First-principles data

A sheet of SnPtS4 was studied in DFT (r2SCAN), where its calculated direct band gap equals 2.012 eV.